α-quartz SiO2(0001) with 9.7 geminal silanols per nm², etch step (*O)SiF3 + HF(g) + iPrOH(g) → *OH + CH3(CH(CH3)(OH))(g) + SiF4(g) (HF breaking the last Si-O back bond, with iPrOH as the proton's relay; once the site has reacted with 1 HF), 1.44 nm² cell by transition-state theory on r2SCAN+rVV10 (remark: this method missed its lab check on barriers; the products lie above the transition state) -> log10 of the kinetic constant in s⁻¹ for the adsorbed molecule passing over the barrier at 25 °C -6.0, log10 of the kinetic constant in s⁻¹ for the adsorbed molecule passing over the barrier at 250 °C 1.1, log10 of the kinetic constant in s⁻¹ for the adsorbed molecule passing over the barrier at 600 °C 5.0